First-principles data

| Formula | Case | Functional | Remark | Dissociation energy at 0 K [eV] |
|---|---|---|---|---|
| gas-phase fragmentation [GeH$_2$I$_2$]⁺ (rearranged structure) → [GeHI$_2$]⁺ + H | - | ωB97M-V//ωB97X-D3(BJ) | not checked against measurements | 1.66 |
| NbF$_3$Cl$_2$⁺ → Cl⁺ + NbF$_3$Cl in the gas phase | - | ωB97M-V//ωB97X-D3(BJ) | not checked against measurements | 5.43 |
| anion dissociation (SbBr$_2$⁻ → SbBr⁻ + Br, gas phase) | - | ωB97M-V//ωB97X-D3(BJ) | not checked against measurements; a ground state's spin is unsure | 2.93 |
| the gas-phase dissociation CBrI2⁺ → CBrI + I⁺ | - | ωB97M-V//ωB97X-D3(BJ) | not checked against measurements | 4.49 |
| anion dissociation (FeS$_2$⁻ → FeS⁻ + S, gas phase) | - | ωB97M-V//ωB97X-D3(BJ) | not checked against measurements; unsure, as CCSD(T) disagrees; a ground state's spin is unsure | 4.51 |
| gas-phase dissociation BCl(OEt)⁺ → B(OEt)⁺ + Cl | - | ωB97M-V//ωB97X-D3(BJ) | not checked against measurements | 5.61 |
| reaction Rh(NH$_2$)$_2$⁺(g) → Rh(NH$_2$)⁺(g) + NH$_2$(g) | - | ωB97M-V//ωB97X-D3(BJ) | not checked against measurements; a ground state's spin is unsure; spin-contaminated | 2.50 |
| gas-phase dissociation PGMEA⁻ (in loosely held pieces) → CH3CHOC(O)CH3 + CH2OMe⁻ (rearranged) | parent molecule: 1-methoxy-2-propyl acetate | ωB97M-V//ωB97X-D3(BJ) | not checked against measurements; the ion is at best metastable | 1.61 |
| gas-phase fragmentation [LaI$_3$]⁺ (rearranged structure) → [LaI$_2$]⁺ + I | - | ωB97M-V//ωB97X-D3(BJ) | not checked against measurements; includes a large, rough spin-orbit shift | 1.10 |
| the gas-phase dissociation RuFCl2⁺ → RuFCl⁺ + Cl | - | ωB97M-V//ωB97X-D3(BJ) | not checked against measurements; a ground state's spin is unsure | 2.43 |
| gas-phase dissociation Ti(tBu)Cl3⁻ → TiCl3 + tBu⁻ | - | ωB97M-V//ωB97X-D3(BJ) | not checked against measurements | 4.36 |
| C$_3$F$_6$⁺ → F⁺ + CF$_2$CFCF$_2$ in the gas phase | parent molecule: hexafluoropropene | ωB97M-V//ωB97X-D3(BJ) | not checked against measurements | 12.18 |
| gas-phase dissociation thiophene⁺ → C4H3S⁺ (SMILES [c]1ccsc1) + H | - | ωB97M-V//ωB97X-D3(BJ) | not checked against measurements; a ground state's spin is unsure | 4.81 |
| gas-phase dissociation Fe(OH)(Me-amd)⁻ (rearranged) → Fe(OH)⁻ + Me-amd | Me-amd: N,N'-dimethylacetamidinato | ωB97M-V//ωB97X-D3(BJ) | not checked against measurements | 3.11 |
| gas-phase dissociation ZnMe(NEtMe)⁺ → Zn(NEtMe) + CH3⁺ | - | ωB97M-V//ωB97X-D3(BJ) | not checked against measurements | 5.78 |
| the gas-phase dissociation TiF2(NH2)⁻ → TiF(NH2) + F⁻ | - | ωB97M-V//ωB97X-D3(BJ) | not checked against measurements; a ground state's spin is unsure; spin-contaminated | 3.66 |
| gas-phase dissociation MoO2Cl(NMe2)⁻ → MoO2(NMe2) + Cl⁻ | - | ωB97M-V//ωB97X-D3(BJ) | not checked against measurements | 2.46 |
| the gas-phase dissociation AlMeCl2⁺ → AlMeCl + Cl⁺ | - | ωB97M-V//ωB97X-D3(BJ) | not checked against measurements | 7.93 |
| RhF$_2$(OH)⁺ → F⁺ + RhF(OH) in the gas phase | - | ωB97M-V//ωB97X-D3(BJ) | not checked against measurements; a ground state's spin is unsure | 9.60 |
| gas-phase dissociation MoOCl(NEtMe)⁻ → MoO(NEtMe)⁻ + Cl | - | ωB97M-V//ωB97X-D3(BJ) | not checked against measurements | 5.03 |
| the gas-phase dissociation SnH2(NH2)⁻ → SnH2⁻ + NH2 | - | ωB97M-V//ωB97X-D3(BJ) | not checked against measurements | 2.71 |
| anion dissociation (WSF$_3$⁻ → WF$_3$⁻ + S, gas phase) | - | ωB97M-V//ωB97X-D3(BJ) | not checked against measurements | 5.95 |
| unimolecular decomposition WO2H2⁻ → O + W(O)H2⁻ in vacuum | - | ωB97M-V//ωB97X-D3(BJ) | not checked against measurements; a ground state's spin is unsure | 8.08 |
| gas-phase dissociation AsH2(NEtMe)⁺ → AsH2 + NEtMe⁺ (rearranged) | - | ωB97M-V//ωB97X-D3(BJ) | not checked against measurements; the ion is at best metastable | -0.26 |